Relaxed structures from a DFT study of these cases:
- Mo(CO)6 adsorbed on a full inhibitor layer of (dimethylamino)dimethyl(octyl)silane (bound by SiMe2(nOct)(NMe2) → SiC11H26N* + CH3*; 1.3 per nm²) on bare W(110)
- the reaction Mo(CO)6 → Mo(CO)5* + CO* at a full inhibitor layer of (dimethylamino)dimethyl(octyl)silane (bound by SiMe2(nOct)(NMe2) → SiC11H26N* + CH3*; 1.3 per nm²) on bare W(110)
- the reaction Mo(CO)6 → Mo(CO)6* (between the inhibitors) at a full inhibitor layer of (dimethylamino)dimethyl(octyl)silane (bound by SiMe2(nOct)(NMe2) → SiC11H26N* + CH3*; 1.3 per nm²) on bare W(110)
- Mo(CO)6 adsorbed on a full inhibitor layer of (dimethylamino)dimethyl(octyl)silane (bound by SiMe2(nOct)(NMe2) → SiC11H26N* + CH3*; 1.3 per nm²), less one molecule per cell, on bare W(110)
- the reaction Mo(CO)6 → Mo(CO)5* + CO* at a full inhibitor layer of (dimethylamino)dimethyl(octyl)silane (bound by SiMe2(nOct)(NMe2) → SiC11H26N* + CH3*; 1.3 per nm²), less one molecule per cell, on bare W(110)

They can include metastable forms and reference structures, such as a clean host or a free molecule. Learned potentials proposed many of the starting structures, and made any amorphous part.

A slab (C30H58MoN2O6Si2W84), relaxed in r2SCAN+rVV10 with the first 42 atoms held:
183
Lattice="12.9382 0 0 -5.9863 11.47 0 0 0 30" pbc="T T F"
W 3.862 0.273 6
W 11.586 0.819 6
W 6.373 1.365 6
W 1.159 1.912 6
W 8.883 2.458 6
W 3.669 3.004 6
W -1.545 3.55 6
W 6.179 4.096 6
W 0.965 4.643 6
W 8.69 5.189 6
W 3.476 5.735 6
W -1.738 6.281 6
W 5.986 6.827 6
W 0.772 7.374 6
W 8.497 7.92 6
W 3.283 8.466 6
W -1.931 9.012 6
W 5.793 9.558 6
W 0.579 10.104 6
W -4.635 10.651 6
W 3.09 11.197 6
W 0 0 8.235
W 7.724 0.546 8.235
W 2.51 1.092 8.235
W 10.235 1.639 8.235
W 5.021 2.185 8.235
W -0.193 2.731 8.235
W 7.531 3.277 8.235
W 2.317 3.823 8.235
W 10.042 4.37 8.235
W 4.828 4.916 8.235
W -0.386 5.462 8.235
W 7.338 6.008 8.235
W 2.124 6.554 8.235
W -3.09 7.101 8.235
W 4.635 7.647 8.235
W -0.579 8.193 8.235
W 7.145 8.739 8.235
W 1.931 9.285 8.235
W -3.283 9.832 8.235
W 4.441 10.378 8.235
W -0.772 10.924 8.235
W 3.863 0.278 10.477
W 11.583 0.823 10.476
W 6.385 1.351 10.463
W 1.161 1.922 10.458
W 8.889 2.463 10.476
W 3.664 3.025 10.468
W -1.534 3.567 10.484
W 6.175 4.089 10.484
W 0.959 4.642 10.479
W 8.674 5.189 10.458
W 3.476 5.739 10.469
W -1.744 6.279 10.474
W 5.978 6.816 10.494
W 0.762 7.359 10.481
W 8.504 7.92 10.465
W 3.284 8.473 10.474
W -1.927 9.025 10.473
W 5.793 9.556 10.47
W 0.587 10.103 10.468
W -4.633 10.652 10.473
W 3.09 11.202 10.466
W 0.018 0.016 12.597
W 7.707 0.522 12.629
W 2.542 1.099 12.645
W 10.268 1.627 12.629
W 5.027 2.222 12.633
W 7.584 3.269 12.645
W 2.373 3.835 12.599
W 7.392 6.008 12.614
W 2.15 6.572 12.616
W -3.084 7.119 12.612
W 4.616 7.642 12.638
W -0.598 8.224 12.615
W 1.899 9.275 12.626
W -0.149 2.733 12.692
W 10.079 4.351 12.671
W 7.129 8.767 12.669
W -3.318 9.824 12.652
W 4.462 10.389 12.654
W -0.793 10.954 12.689
W 4.878 4.929 12.827
W -0.395 5.505 12.783
C 5.337 8.931 14.355
C -2.564 11.094 14.362
H 0.411 2.2 14.629
H 2.97 0.594 14.719
H 6.39 8.988 14.746
H 4.887 9.922 14.681
H 7.316 0.732 14.845
Si -1.461 4.075 14.848
H -1.509 11.127 14.754
Si 5.622 3.089 14.91
H 8.161 3.365 14.852
H 7.407 5.458 14.913
N -0.419 5.64 15.03
H 4.819 8.19 14.992
H -3.063 10.306 14.963
N 5.344 4.93 15.068
H 8.945 1.304 15.248
H -5.742 11.372 15.231
H 1.457 4.745 15.288
H -2.173 6.814 15.254
H -0.643 7.719 15.349
C -0.271 2.668 15.399
C 7.423 2.812 15.491
C 6.514 5.694 15.52
H 1.438 6.5 15.499
H 6.32 6.764 15.461
C 7.896 1.362 15.569
C -1.144 6.776 15.619
H 11.138 1.137 15.656
H 3.365 4.675 15.737
C 0.88 5.572 15.695
H 3.95 6.337 15.802
H 0.477 3.138 16.048
C 4.23 5.291 15.958
H 1.801 10.154 16.05
H 3.514 2.453 16.147
C 0.1 0.326 16.245
C 12.053 1.484 16.155
H 7.961 9.257 16.223
C 4.586 2.344 16.319
H 9.598 4.954 16.299
H 4.803 1.276 16.38
C 10.37 4.19 16.39
H 1.086 0.712 16.531
H 7.553 3.308 16.463
H 3.381 10.739 16.522
H 9.882 3.231 16.562
H 6.769 5.441 16.557
H -1.16 6.698 16.716
H 0.768 5.453 16.784
C 2.332 10.702 16.841
C 7.774 0.654 16.912
H 5.696 10.245 16.882
H 4.516 5.149 17.006
H 8.588 6.948 17.069
H 6.727 0.632 17.235
H 11.766 1.807 17.162
H 2.317 7.998 17.231
C 7.713 9.577 17.245
C 6.657 10.674 17.191
H 4.841 2.798 17.282
H -1.946 4.416 17.265
O -1.34 9.993 17.264
H 8.319 1.228 17.673
H 6.395 7.926 17.651
H -4.295 9.999 17.651
H 3.856 8.569 17.852
C 8.403 7.292 18.095
C 7.315 8.359 18.066
C 2.782 8.524 18.076
C 2.223 9.94 18.152
C -1.514 10.57 18.234
H 6.497 11.081 18.199
H -3.593 7.747 18.426
H 2.728 5.746 18.492
H 1.169 9.889 18.453
O 1.915 1.959 18.693
H 7.103 5.669 18.724
H 8.82 5.329 18.941
H 2.739 10.492 18.948
C 8.064 6.115 18.998
C 2.708 1.272 19.143
H 4.242 6.379 19.144
H 7.07 8.663 19.09
C 3.162 6.332 19.308
C 2.56 7.729 19.356
O 6.344 2.333 19.533
H 1.483 7.66 19.55
C 5.559 1.514 19.659
Mo 4.133 0.073 20.019
H 7.985 6.436 20.039
H 2.989 5.786 20.237
H 2.982 8.283 20.202
C -3.266 10.14 20.512
O -4.035 9.362 20.838
C -0.412 10.387 20.917
O 0.39 9.754 21.427
C 3.754 0.996 21.811
O 3.533 1.506 22.807

A slab (C30H58MoN2O6Si2W84), relaxed in r2SCAN+rVV10 with the first 42 atoms held:
183
Lattice="12.9382 0 0 -5.9863 11.47 0 0 0 30" pbc="T T F"
W 3.862 0.273 6
W 11.586 0.819 6
W 6.373 1.365 6
W 1.159 1.912 6
W 8.883 2.458 6
W 3.669 3.004 6
W -1.545 3.55 6
W 6.179 4.096 6
W 0.965 4.643 6
W 8.69 5.189 6
W 3.476 5.735 6
W -1.738 6.281 6
W 5.986 6.827 6
W 0.772 7.374 6
W 8.497 7.92 6
W 3.283 8.466 6
W -1.931 9.012 6
W 5.793 9.558 6
W 0.579 10.104 6
W -4.635 10.651 6
W 3.09 11.197 6
W 0 0 8.235
W 7.724 0.546 8.235
W 2.51 1.092 8.235
W 10.235 1.639 8.235
W 5.021 2.185 8.235
W -0.193 2.731 8.235
W 7.531 3.277 8.235
W 2.317 3.823 8.235
W 10.042 4.37 8.235
W 4.828 4.916 8.235
W -0.386 5.462 8.235
W 7.338 6.008 8.235
W 2.124 6.554 8.235
W -3.09 7.101 8.235
W 4.635 7.647 8.235
W -0.579 8.193 8.235
W 7.145 8.739 8.235
W 1.931 9.285 8.235
W -3.283 9.832 8.235
W 4.441 10.378 8.235
W -0.772 10.924 8.235
W 3.865 0.28 10.479
W 11.582 0.823 10.476
W 6.383 1.347 10.458
W 1.161 1.923 10.458
W 8.89 2.464 10.476
W 3.665 3.025 10.471
W -1.535 3.567 10.485
W 6.175 4.089 10.482
W 0.959 4.641 10.479
W 8.675 5.191 10.455
W 3.477 5.74 10.47
W -1.744 6.277 10.474
W 5.978 6.816 10.494
W 0.762 7.359 10.481
W 8.504 7.92 10.465
W 3.284 8.474 10.475
W -1.927 9.025 10.472
W 5.793 9.556 10.47
W 0.587 10.102 10.467
W -4.632 10.652 10.472
W 3.09 11.203 10.469
W 0.016 0.019 12.595
W 7.71 0.527 12.627
W 2.544 1.103 12.641
W 10.255 1.628 12.641
W 5.041 2.228 12.647
W 7.581 3.263 12.626
W 2.371 3.836 12.6
W 7.396 5.997 12.614
W 2.149 6.573 12.615
W -3.083 7.118 12.611
W 4.618 7.645 12.637
W -0.598 8.224 12.614
W 1.9 9.277 12.627
W -3.316 9.822 12.649
W -0.155 2.734 12.689
W 10.07 4.351 12.673
W 7.131 8.765 12.666
W 4.46 10.389 12.66
W -0.792 10.956 12.685
W 4.877 4.929 12.832
W -0.399 5.505 12.783
C 5.359 8.928 14.351
C -2.563 11.093 14.358
H 0.407 2.22 14.628
H 2.962 0.59 14.711
H 6.418 8.981 14.729
H 4.923 9.923 14.681
Si -1.478 4.078 14.848
H -1.513 11.132 14.755
H 8.04 0.887 14.92
H 7.406 5.353 14.932
Si 5.51 3.096 14.972
N -0.427 5.636 15.03
H 4.851 8.192 15.001
H -3.063 10.303 14.956
N 5.317 4.954 15.075
H -2.175 6.819 15.25
H -5.749 11.374 15.182
H 8.043 3.162 15.288
H 1.443 4.733 15.284
C -0.293 2.668 15.393
H 6.396 6.737 15.444
H -0.64 7.716 15.353
C 6.527 5.657 15.528
H 1.428 6.485 15.531
H 11.123 1.12 15.623
C -1.147 6.775 15.619
H 6.497 0.593 15.706
H 3.318 4.83 15.708
C 0.867 5.555 15.703
C 7.428 1.162 15.81
C 7.187 2.676 15.781
H 3.997 6.453 15.763
C 4.212 5.395 15.939
H 3.254 2.567 16.005
C 12.036 1.468 16.128
H 0.443 3.135 16.059
H 3.202 10.449 16.128
C 0.106 0.329 16.199
H 8.036 9.282 16.157
C 4.3 2.448 16.295
H 9.574 4.96 16.282
H 4.479 1.38 16.441
C 10.346 4.197 16.38
H 1.091 0.74 16.457
H 9.851 3.241 16.549
H 6.756 5.411 16.573
H -1.169 6.694 16.715
H 1.587 10.075 16.679
H 7.176 3.076 16.806
H 0.75 5.412 16.789
H 5.771 10.206 16.878
C 8.175 0.645 17.032
H 4.467 5.253 16.995
H 8.746 6.999 16.984
C 2.497 10.625 16.951
H 11.746 1.773 17.141
H 9.107 1.206 17.168
C 7.824 9.612 17.184
C 6.725 10.669 17.159
H 4.461 2.948 17.255
H -1.976 4.423 17.259
O -1.06 10.159 17.256
H 4.157 8.415 17.439
H -4.182 10.076 17.539
H 6.574 7.938 17.689
H 7.57 0.846 17.927
H 2.52 8.017 17.93
C 8.621 7.355 18.014
C 7.508 8.396 18.041
C 3.406 8.597 18.22
C -1.29 10.705 18.233
H 6.581 11.076 18.169
H -3.368 7.839 18.276
C 3.06 10.079 18.255
H 3.955 10.651 18.531
H 7.437 5.67 18.709
O 1.782 1.735 18.766
H 5.097 6.421 18.833
H 9.173 5.446 18.902
C 8.37 6.184 18.953
H 7.32 8.707 19.076
H 2.334 10.255 19.06
C 2.664 1.152 19.197
H 3.445 5.999 19.286
O 6.102 2.692 19.465
C 5.455 1.767 19.639
C 4.304 6.621 19.556
C 3.933 8.096 19.56
H 4.809 8.692 19.839
Mo 4.255 0.141 20.029
H 8.289 6.528 19.987
H 3.178 8.286 20.331
H 4.662 6.292 20.533
C -2.94 10.025 20.512
O -3.606 9.152 20.826
C -0.145 10.636 20.89
O 0.732 10.09 21.376
C 3.791 0.96 21.852
O 3.528 1.393 22.875

A slab (C30H58MoN2O6Si2W84), relaxed in r2SCAN+rVV10 with the first 42 atoms held:
183
Lattice="12.9382 0 0 -5.9863 11.47 0 0 0 30" pbc="T T F"
W 3.862 0.273 6
W 11.586 0.819 6
W 6.373 1.365 6
W 1.159 1.912 6
W 8.883 2.458 6
W 3.669 3.004 6
W -1.545 3.55 6
W 6.179 4.096 6
W 0.965 4.643 6
W 8.69 5.189 6
W 3.476 5.735 6
W -1.738 6.281 6
W 5.986 6.827 6
W 0.772 7.374 6
W 8.497 7.92 6
W 3.283 8.466 6
W -1.931 9.012 6
W 5.793 9.558 6
W 0.579 10.104 6
W -4.635 10.651 6
W 3.09 11.197 6
W 0 0 8.235
W 7.724 0.546 8.235
W 2.51 1.092 8.235
W 10.235 1.639 8.235
W 5.021 2.185 8.235
W -0.193 2.731 8.235
W 7.531 3.277 8.235
W 2.317 3.823 8.235
W 10.042 4.37 8.235
W 4.828 4.916 8.235
W -0.386 5.462 8.235
W 7.338 6.008 8.235
W 2.124 6.554 8.235
W -3.09 7.101 8.235
W 4.635 7.647 8.235
W -0.579 8.193 8.235
W 7.145 8.739 8.235
W 1.931 9.285 8.235
W -3.283 9.832 8.235
W 4.441 10.378 8.235
W -0.772 10.924 8.235
W 1.162 1.908 10.413
W 3.834 0.272 10.458
W 11.578 0.829 10.458
W 6.376 1.355 10.485
W 8.879 2.443 10.477
W 3.658 3.031 10.47
W -1.545 3.572 10.47
W 6.176 4.084 10.483
W 0.959 4.648 10.477
W 8.691 5.173 10.478
W 3.483 5.743 10.464
W -1.719 6.287 10.482
W 5.982 6.797 10.456
W 0.766 7.361 10.476
W 8.512 7.941 10.473
W 3.302 8.457 10.452
W -1.92 9.013 10.534
W 5.803 9.559 10.466
W 0.578 10.094 10.467
W -4.621 10.668 10.485
W 3.088 11.202 10.484
W 10.284 1.578 12.635
W -0.184 2.688 12.603
W 2.326 3.869 12.593
W 10.071 4.326 12.614
W 7.327 6.027 12.595
W 2.106 6.602 12.608
W 7.14 8.711 12.566
W 1.905 9.24 12.593
W 4.512 10.378 12.619
W 7.791 0.538 12.718
W 2.527 1.179 12.697
W 5.034 2.279 12.654
W 7.547 3.22 12.688
W -3.132 7.004 12.667
W 4.596 7.717 12.675
W -0.815 11.08 12.689
W -5.932 11.466 12.657
W 4.834 4.982 12.784
W -0.357 5.452 12.811
W -0.607 8.2 12.781
W -3.279 9.831 12.874
C 0.502 10.251 14.011
C -2.334 8.237 14.216
C -2.476 11.333 14.191
O 1.791 10.494 14.338
C 7.739 9.951 14.363
C 4.465 9.017 14.584
O 2.819 0.873 14.708
H 8.202 3.322 14.714
H 7.536 5.629 14.704
O -3.14 7.312 14.714
H 4.43 10.154 14.672
H -5.676 10.897 14.74
Si 5.634 3.41 14.9
H 7.194 9.131 14.866
H -4.218 9.961 14.883
Si -0.634 3.437 14.965
H 9.908 4.246 15.041
H 1.855 4.537 15.043
N 5.432 5.254 14.988
N -0.141 5.214 15.095
H 3.542 8.741 15.101
H 1.675 6.309 15.199
H 6.516 7.056 15.158
H 5.308 8.793 15.242
C 6.661 5.987 15.302
Mo -1.272 9.787 15.273
H 8.451 1.201 15.382
H 10.055 2.533 15.489
C 7.406 3.088 15.472
C 1.259 5.334 15.502
C 10.529 3.511 15.587
H 6.772 1.024 15.79
H 3.501 5.169 15.803
H -1.979 5.98 15.825
H 4.201 6.787 15.759
H 11.953 0.797 15.859
C 4.409 5.732 15.936
C 7.645 1.66 15.976
H 1.259 2.193 16.016
C -0.933 5.953 16.094
H -0.579 6.975 16.145
C 0.35 8.976 16.101
H 4.478 1.689 16.201
H 3.517 3.124 16.189
H 7.666 3.816 16.25
C 4.542 2.767 16.276
H 6.976 5.819 16.338
C 0.266 2.5 16.355
H 10.462 3.808 16.64
H 1.359 5.252 16.593
O 1.333 8.582 16.557
C -0.544 1.261 16.756
C -2.28 8.885 16.758
C -1.093 11.045 16.847
H -4.868 11.381 16.851
H 4.755 5.604 16.967
H 5.754 10.174 16.985
H -0.808 5.493 17.083
H 0.403 3.152 17.229
H 3.222 11.26 17.212
H 4.943 3.026 17.261
H 7.895 9.001 17.343
C 8.023 1.57 17.45
H 11.538 1.555 17.377
C 0.27 0.199 17.484
H 1.553 10.96 17.635
H 8.866 2.242 17.654
O -2.67 8.307 17.672
C 8.387 0.147 17.849
H 5.828 7.682 17.795
C 6.394 10.437 17.838
O 4.92 0.048 17.899
H 7.186 1.923 18.066
H 8.109 6.643 18.109
C 7.26 9.241 18.203
H 0.713 0.625 18.393
H 6.122 5.154 18.547
C 6.502 7.983 18.61
H 5.71 10.68 18.658
C 7.444 6.835 18.96
H 7.952 9.521 19.007
H 3.748 9.555 19.073
C 2.789 11.467 19.313
C 6.73 5.552 19.365
H 9.69 0.571 19.502
H 5.853 8.195 19.469
H 2.054 9.467 19.498
H 7.438 4.772 19.652
C 2.981 10.008 19.714
H 8.103 7.158 19.772
H 7.996 0.443 19.944
H 6.06 5.723 20.21
H 5.504 10.003 20.963
C 3.352 9.799 21.181
H 3.368 8.725 21.39
H 10.687 0.019 21.464
C 4.695 10.404 21.578
H 2.562 10.22 21.813
H 4.933 10.184 22.62

A slab (C30H58MoN2O6Si2W84), relaxed in r2SCAN+rVV10 with the first 42 atoms held:
183
Lattice="12.9382 0 0 -5.9863 11.47 0 0 0 30" pbc="T T F"
W 3.862 0.273 6
W 11.586 0.819 6
W 6.373 1.365 6
W 1.159 1.912 6
W 8.883 2.458 6
W 3.669 3.004 6
W -1.545 3.55 6
W 6.179 4.096 6
W 0.965 4.643 6
W 8.69 5.189 6
W 3.476 5.735 6
W -1.738 6.281 6
W 5.986 6.827 6
W 0.772 7.374 6
W 8.497 7.92 6
W 3.283 8.466 6
W -1.931 9.012 6
W 5.793 9.558 6
W 0.579 10.104 6
W -4.635 10.651 6
W 3.09 11.197 6
W 0 0 8.235
W 7.724 0.546 8.235
W 2.51 1.092 8.235
W 10.235 1.639 8.235
W 5.021 2.185 8.235
W -0.193 2.731 8.235
W 7.531 3.277 8.235
W 2.317 3.823 8.235
W 10.042 4.37 8.235
W 4.828 4.916 8.235
W -0.386 5.462 8.235
W 7.338 6.008 8.235
W 2.124 6.554 8.235
W -3.09 7.101 8.235
W 4.635 7.647 8.235
W -0.579 8.193 8.235
W 7.145 8.739 8.235
W 1.931 9.285 8.235
W -3.283 9.832 8.235
W 4.441 10.378 8.235
W -0.772 10.924 8.235
W 1.164 1.899 10.424
W 3.851 0.284 10.452
W 11.578 0.83 10.456
W 6.382 1.371 10.486
W 8.88 2.449 10.479
W 3.672 3.037 10.479
W -1.542 3.572 10.47
W 6.174 4.08 10.502
W 0.965 4.641 10.479
W 8.694 5.182 10.484
W 3.484 5.748 10.466
W -1.719 6.283 10.474
W 5.979 6.804 10.459
W 0.767 7.36 10.474
W 8.506 7.932 10.471
W 3.29 8.466 10.459
W -1.929 9.005 10.508
W 5.799 9.559 10.47
W 0.574 10.095 10.476
W -4.636 10.655 10.453
W 3.085 11.207 10.484
W 2.488 1.124 12.58
W 10.285 1.578 12.633
W -0.175 2.674 12.605
W 2.319 3.887 12.59
W 10.076 4.339 12.608
W 7.336 6.032 12.598
W 2.107 6.612 12.604
W 7.15 8.734 12.576
W 1.885 9.261 12.607
W 4.516 10.39 12.622
W 7.797 0.547 12.708
W 7.561 3.228 12.704
W -3.114 7.028 12.701
W 4.594 7.728 12.676
W -3.263 9.85 12.73
W -0.791 10.979 12.659
W -5.94 11.461 12.664
W 4.995 2.253 12.789
W 4.842 5.003 12.779
W -0.352 5.446 12.814
W -0.607 8.168 12.773
C 0.5 10.351 14.111
C -2.308 8.309 14.249
C 3.94 1.501 14.278
C -5.072 9.983 14.328
O 1.81 10.546 14.341
C 4.523 9.056 14.583
H 8.248 3.327 14.676
H 7.589 5.667 14.668
O -3.168 7.385 14.705
H -4.013 10.053 14.724
H 4.449 10.191 14.67
H -5.526 10.93 14.731
H 7.435 9.176 14.946
Si -0.582 3.389 14.983
Si 5.658 3.477 14.987
H 1.911 4.509 15.024
N 5.475 5.331 14.964
O 3.153 1.162 15.116
H 9.972 4.194 15.065
N -0.101 5.168 15.074
H 6.589 7.121 15.111
H 3.621 8.755 15.123
H 1.701 6.28 15.192
H 5.392 8.865 15.217
C 6.716 6.049 15.259
H 8.463 1.227 15.374
Mo -1.099 9.616 15.369
H 10.109 2.472 15.489
C 7.458 3.132 15.454
C 1.299 5.297 15.484
C 10.582 3.449 15.607
H 4.191 6.88 15.611
H 6.779 1.08 15.77
H 3.567 5.247 15.842
H -1.932 5.983 15.771
H 12.112 0.745 15.875
C 4.452 5.861 15.888
C 7.663 1.699 15.964
H 1.356 2.276 16.095
C -0.893 5.914 16.066
H -0.499 6.919 16.134
H 7.765 3.86 16.215
C 0.529 8.928 16.176
H 7.041 5.885 16.294
C 0.332 2.51 16.394
C 4.783 3.074 16.596
H 3.7 3.185 16.568
H 1.397 5.208 16.574
O 1.506 8.469 16.6
H 10.51 3.727 16.665
C -0.399 1.216 16.775
C -1.217 11.005 16.804
H -4.648 11.426 16.815
H 4.986 2.051 16.89
H 4.826 5.859 16.917
C -1.915 8.66 16.931
H 6.049 10.097 16.973
H -0.81 5.439 17.052
H 3.188 11.257 17.141
H 0.391 3.171 17.269
H -4.691 9.012 17.29
H 11.675 1.445 17.411
C 8.032 1.585 17.439
H 5.184 3.723 17.379
C 0.489 0.191 17.469
H 1.518 10.983 17.579
H 8.888 2.236 17.656
O 4.653 0.137 17.786
C 8.371 0.144 17.8
H 6.17 7.674 17.769
C 6.689 10.383 17.82
H 8.442 6.603 17.928
O -2.226 8.109 17.894
H 7.202 1.941 18.06
C 7.612 9.222 18.159
H 0.929 0.628 18.373
H 6.428 5.164 18.449
C 6.884 7.946 18.56
H 6.003 10.578 18.651
C 7.831 6.78 18.823
H 3.88 9.579 18.924
H -4.638 9.517 18.96
C 7.115 5.501 19.231
H 2.181 9.358 19.274
C 2.796 11.407 19.251
H 7.815 4.686 19.424
H 9.672 0.542 19.463
H 6.276 8.13 19.455
H 8.544 7.069 19.602
C 3.063 9.938 19.563
H 7.99 0.31 19.913
H 6.52 5.653 20.135
H 5.532 10.024 20.907
C 3.396 9.65 21.025
H 3.484 8.567 21.158
C 4.675 10.317 21.518
H 4.603 11.406 21.484
H 2.555 9.965 21.652
H 4.894 10.037 22.55

A slab (C18H29MoNO6SiW84), relaxed in r2SCAN+rVV10 with the first 42 atoms held:
140
Lattice="12.9382 0 0 -5.9863 11.47 0 0 0 27.5" pbc="T T F"
W 3.862 0.273 6
W 11.586 0.819 6
W 6.373 1.365 6
W 1.159 1.912 6
W 8.883 2.458 6
W 3.669 3.004 6
W -1.545 3.55 6
W 6.179 4.096 6
W 0.965 4.643 6
W 8.69 5.189 6
W 3.476 5.735 6
W -1.738 6.281 6
W 5.986 6.827 6
W 0.772 7.374 6
W 8.497 7.92 6
W 3.283 8.466 6
W -1.931 9.012 6
W 5.793 9.558 6
W 0.579 10.104 6
W -4.635 10.651 6
W 3.09 11.197 6
W 0 0 8.235
W 7.724 0.546 8.235
W 2.51 1.092 8.235
W 10.235 1.639 8.235
W 5.021 2.185 8.235
W -0.193 2.731 8.235
W 7.531 3.277 8.235
W 2.317 3.823 8.235
W 10.042 4.37 8.235
W 4.828 4.916 8.235
W -0.386 5.462 8.235
W 7.338 6.008 8.235
W 2.124 6.554 8.235
W -3.09 7.101 8.235
W 4.635 7.647 8.235
W -0.579 8.193 8.235
W 7.145 8.739 8.235
W 1.931 9.285 8.235
W -3.283 9.832 8.235
W 4.441 10.378 8.235
W -0.772 10.924 8.235
W 3.861 0.277 10.48
W 11.589 0.824 10.472
W 6.374 1.362 10.476
W 1.157 1.916 10.467
W 8.892 2.459 10.475
W 3.665 3.006 10.472
W -1.534 3.563 10.492
W 6.183 4.099 10.47
W 0.958 4.638 10.478
W 8.679 5.188 10.46
W 3.477 5.742 10.466
W -1.744 6.277 10.472
W 5.983 6.829 10.473
W 0.767 7.368 10.487
W 8.499 7.918 10.469
W 3.279 8.467 10.473
W -1.926 9.022 10.474
W 5.791 9.555 10.466
W 0.588 10.105 10.47
W -4.631 10.654 10.473
W 3.087 11.19 10.476
W 7.693 0.566 12.622
W 10.216 1.636 12.638
W 5.055 2.228 12.633
W 7.541 3.283 12.646
W 2.355 3.817 12.613
W 4.845 4.923 12.633
W 7.364 5.998 12.633
W 2.155 6.558 12.605
W -3.083 7.113 12.622
W 4.644 7.646 12.636
W -0.596 8.212 12.604
W 7.147 8.728 12.629
W -3.295 9.82 12.649
W 4.441 10.374 12.61
W 6.947 11.436 12.61
W 2.545 1.099 12.654
W -0.155 2.708 12.69
W 10.034 4.365 12.661
W 1.919 9.289 12.71
W -0.789 10.962 12.672
W -0.372 5.487 12.781
C -2.551 11.096 14.37
H 2.994 0.594 14.743
H 0.301 2.078 14.689
H -1.489 11.125 14.747
Si -1.429 4.056 14.811
O 1.892 9.447 15.028
H -3.046 10.303 14.966
H 6.906 11.353 15.024
N -0.291 5.51 15.05
H 10.74 1.258 15.247
H 1.522 4.432 15.267
C -0.442 2.529 15.407
H -1.933 6.82 15.353
H -0.335 7.577 15.447
H 4.646 7.792 15.384
H 6.843 8.904 15.413
H 4.72 10.292 15.366
H 4.408 5.272 15.547
H 1.662 6.183 15.476
C 1.022 5.311 15.678
H 6.668 6.36 15.661
C -0.91 6.674 15.7
C 11.614 1.384 15.911
C 12.345 0.052 15.98
H 9.547 5.108 15.999
C 1.487 9.81 16.046
H 9.539 3.355 16.139
H 0.234 2.876 16.198
C 10.183 4.236 16.155
C 5.443 10.332 16.202
C 5.235 7.809 16.322
C 6.174 9.003 16.286
C 4.987 5.295 16.48
C 5.946 6.475 16.483
O 5.584 1.666 16.555
H 5.512 4.343 16.559
H 0.195 0.087 16.742
H 0.921 5.199 16.766
H -0.913 6.549 16.791
H 11.204 1.634 16.895
C 5.994 0.694 16.987
H 10.662 4.306 17.14
H 4.497 7.937 17.127
H 4.846 10.484 17.109
H 6.829 8.993 17.165
O -2.159 9.125 17.189
H 4.271 5.364 17.306
H 6.533 6.485 17.408
C -1.119 9.556 17.382
Mo 0.697 10.407 17.824
C 2.419 11.392 18.366
C 1.361 8.64 18.632
O 9.324 0.511 18.701
O 1.726 7.644 19.057
C -0.102 10.957 19.64
O -0.537 11.25 20.654
